| formula | system | functional | remark | result |
|---|---|---|---|---|
| clean Cu(111) surface | reaction [C4H4N]* + HfCp(NMe2)3 → NMe2* + [C4H4N]Hf(C5H5)(NMe2)2* (HfCp(NMe2)3 = (cyclopentadienyl)tris(dimethylamido)hafnium) at a full inhibitor layer of pyrrole (bound by pyrrole → C4H4N* + ½ H2; 4.0 per nm²), less one molecule per cell,, 1.48 nm² cell, gas at 10 Pa | transition-state theory on optB88-vdW//r²SCAN+rVV10 | not checked against measurements; from a constrained structure, not a true saddle; with estimated vibrations | log10 of the forward rate constant from the adsorbed state (s⁻¹) at 250 °C 5.6 |
| amorphous indium-zinc oxide (2:1 In:Zn) | Zn atom (bonded to 4 O; 3.77 Å from the defect) at interstitial H (charge -1; as H on metal; nearest metals Zn at 1.6 Å, Zn at 1.7 Å, In at 3.0 Å, Zn at 3.3 Å and In at 3.4 Å) | HSE06 on r²SCAN geometries | such values missed their lab check; a learned potential made the glass; usually not the lowest form at this charge | ⁶⁷Zn NQCC (C_Q) 18.6 MHz |